Computed values

r²SCAN+rVV10 run on tetragonal ordered CaSnSe0.5S1.5 (I4/mmm), face: (0 0 1) finished: area-averaged γ of the equilibrium crystal shape (ECS) = 0.47 J m-2, relative area of the most exposed facet family in the Wulff construction = 43 %, flatness of the crystal's equilibrium form = 1, elongation of the crystal's equilibrium form = 1.12, particle sphericity from the Wulff construction = 0.87, formation energy of a 5 nm nanoparticle = -1.334 eV atom⁻¹
r²SCAN+rVV10 run on orthorhombic GeTa4Te4 (Pbam) finished: area-averaged γ of the equilibrium crystal shape (ECS) = 0.23 J m-2, relative area of the most exposed facet family in the Wulff construction = 55 %, flatness of the crystal's equilibrium form = 1.07, elongation of the crystal's equilibrium form = 7.35, particle sphericity from the Wulff construction = 0.63, formation energy of a 5 nm nanoparticle = -0.345 eV atom⁻¹
r²SCAN+U run on KLiCu2Si4O12 (C2/m) finished: area-averaged γ of the equilibrium crystal shape (ECS) = 0.53 J m-2, relative area of the most exposed facet family in the Wulff construction = 71 %, flatness of the crystal's equilibrium form = 4.28
r²SCAN run on Sr5CdP2F (I4/mcm), face: (0 0 1) finished: area-averaged γ of the equilibrium crystal shape (ECS) = 0.61 J m-2, relative area of the most exposed facet family in the Wulff construction = 40 %, flatness of the crystal's equilibrium form = 1.09, elongation of the crystal's equilibrium form = 1, particle sphericity from the Wulff construction = 0.95, formation energy of a 5 nm nanoparticle = -1.339 eV atom⁻¹